First-principles data

4H-SiC (space group P63mc), As on Si's site next to a vacancy of Si, 4H polytype, charge -2, spin 1/2, on the quasi-cubic site of Si and the quasi-cubic site of Si, about C1 symmetry, nucleus: Si with 4 C at 1.83 to 1.91 Å, 1.83 Å from the atom with the most spin
functional: HSE06
remark: the isotropic part lacks core polarization
isotropic hyperfine constant a(²⁹Si): 31.9 MHz
²⁹Si dipolar hyperfine coupling T (A∥ = a_iso + 2T): 0.70 MHz

c-Si, complex formed by a lattice vacancy and an O interstitial (Va_Si–O_i), charge -1, spin 1/2, about C2v symmetry, nucleus: Si with 3 Si at 2.33 to 2.38 Å, with the most spin, mean of 2 alike
functional: PBEsol on HSE06 geometries
remark: the isotropic part lacks core polarization
isotropic hyperfine constant a(²⁹Si): -293 MHz
²⁹Si dipolar hyperfine coupling T (A∥ = a_iso + 2T): -18.6 MHz

beta-Si3N4, complex formed by N-site O and Si-site P (ON–PSi), charge -1, spin 1/2, on the N site with 3 Si at a mean 1.73 Å, about C1 symmetry, nucleus: Si with 4 N at 1.73 to 1.76 Å, 2.99 Å from the atom with the most spin
functional: r²SCAN on HSE06 geometries
remark: this charge is never the stable one; the isotropic part lacks core polarization
isotropic hyperfine constant a(²⁹Si): -36.7 MHz
²⁹Si dipolar hyperfine coupling T (A∥ = a_iso + 2T): -1.65 MHz

alpha-quartz SiO2, Si-site Fe (FeSi), charge 0, spin 2, about C2 symmetry, nucleus: Si with 4 O at 1.60 to 1.62 Å, 3.2 Å from the atom with the most spin, mean of 2 alike
functional: DD-PBE0 on HSE06 geometries
remark: the isotropic part lacks core polarization
isotropic hyperfine constant a(²⁹Si): -7.89 MHz
²⁹Si dipolar hyperfine coupling T (A∥ = a_iso + 2T): -0.92 MHz

ordered Hf0.5Zr0.5O2 (space group Pc), Hf-site Si (SiHf), polar orthorhombic phase, Hf and Zr in alternate (001) planes, charge +1, spin 1/2, about C1 symmetry, nucleus: Si with 4 O at 1.62 to 1.70 Å and 1 Zr at 2.94 Å, part of the defect, 3.3 Å from the atom with the most spin
functional: DD-PBE0 on HSE06 geometries
remark: the isotropic part lacks core polarization
isotropic hyperfine constant a(²⁹Si): 0.55 MHz
²⁹Si dipolar hyperfine coupling T (A∥ = a_iso + 2T): -0.34 MHz

zinc-blende SiGe (space group F-43m), vacancy of Ge next to a vacancy of Si, an ordered alloy, charge -1, spin 1/2, about C1 symmetry, nucleus: Si with 4 Ge at 2.39 to 2.42 Å, 2.39 Å from the atom with the most spin
functional: r²SCAN on HSE06 geometries
remark: the ground state is unsure; sensitive to the k-mesh; the isotropic part lacks core polarization
isotropic hyperfine constant a(²⁹Si): -20.4 MHz
²⁹Si dipolar hyperfine coupling T (A∥ = a_iso + 2T): -4.57 MHz

sinoite (Si2N2O), Si-site Ge (GeSi), charge -1, spin 1/2, about C1 symmetry, nucleus: Si with 1 O at 1.61 Å and 3 N at 1.73 to 1.75 Å, 2.99 Å from the atom with the most spin
functional: DD-PBE0 on HSE06 geometries
remark: this charge is never the stable one; the isotropic part lacks core polarization
isotropic hyperfine constant a(²⁹Si): 11.9 MHz
²⁹Si dipolar hyperfine coupling T (A∥ = a_iso + 2T): -0.95 MHz